Computed values

formula  symmetry  case  functional  remark  result
clean (111) facet of Cu  -  (cyclopentadienyl)tris(dimethylamido)hafnium adsorbed on a full inhibitor layer of 1-hexyne (bound by BuCCH → C6H9* + ½ H2; 6.1 per nm²), less one molecule per cell,, simulation cell cross-section 1.48 nm²  transition-state theory on r²SCAN+rVV10  not checked against measurements; with estimated vibrations  log10 of the rate constant of molecular desorption in s⁻¹ (150 °C) 12.6
rutile TiO2  P42/mnm  Cu on Ti's site, charge 0, spin 3/2, about C1 symmetry, nucleus: Ti with 6 O at 1.88 to 2.10 Å, 3.49 Å from the atom with the most spin  HSE06  hardly checked against measurements for such a metal; a lower, rearranged state exists  principal ⁴⁷Ti hyperfine value (smallest in size) -0.39 MHz; principal ⁴⁷Ti hyperfine value (middle in size) -0.55 MHz; principal ⁴⁷Ti hyperfine value (largest in size) -0.93 MHz; core-polarization part of the isotropic ⁴⁷Ti hyperfine coupling -0.02 MHz
Ta  Im-3m, cubic  P randomly substituted for Ta, defect-to-lattice-site ratio 3.0:100  PBEsol  -  density of states at the Fermi level 1.2 states/(eV atom)
gas-phase ion-pair formation e⁻ + SiMe(OMe) → SiMe⁺ + OCH3⁻ + e⁻  -  -  ωB97M-V//ωB97X-D3(BJ)  not checked against measurements  thermochemical threshold energy at 0 K 10.07 eV
reaction Ti(NH3)Cp2* → TiCp2* + NH3* on N/Ti-terminated TiN(100)  -  -  optB88-vdW//rev-vdW-DF2  the same calculation in rev-vdW-DF2 missed its lab check; the barrier may be far too high, as the path may not begin at the reactant's lowest pose  activation barrier from the adsorbed reactant 0.82 eV
gaseous SbCl2(OMe)  -  name: dichloro(methoxo)antimony  binary-encounter-Bethe (BEB) theory on Hartree-Fock orbitals with an ωB97M-V threshold  not checked against measurements  electron-impact ionization rate coefficient (Maxwellian electrons, kT = 2 eV) 2.2e-16 m³/s; electron-impact ionization rate coefficient (Maxwellian electrons, kT = 3 eV) 2.2e-15 m³/s; electron-impact ionization rate coefficient (Maxwellian electrons, kT = 5 eV) 1.6e-14 m³/s; electron-impact ionization rate coefficient (Maxwellian electrons, kT = 10 eV) 9.2e-14 m³/s
diamond (C)  -  substitutional copper (CuC), charge +1, spin 1, about C3v symmetry, nucleus: C with 3 C at 1.50 Å and 1 Cu at 1.82 Å, 1.82 Å from the atom with the most spin  DD-PBE0 on HSE06 geometries  -  isotropic ¹³C hyperfine coupling a -2.77 MHz; axial ¹³C hyperfine coupling b (A∥ = a + 2b) -2.13 MHz; net spin on the atom (in its Voronoi cell) -0.028 electrons
an extra Ga atom in amorphous Si3N4  -  charge +2, Fermi level at mid-gap, mean over cells' lowest sites  PBEsol on r²SCAN geometries  not checked against measurements; a learned potential made the glass; the guest binds to a flaw of the glass in some cells; the glass settled further in some cells; charge or spin leaves the guest in some cells  solution energy (against bulk Ga) 1.93 eV; solution energy (against a free Ga atom) -1.14 eV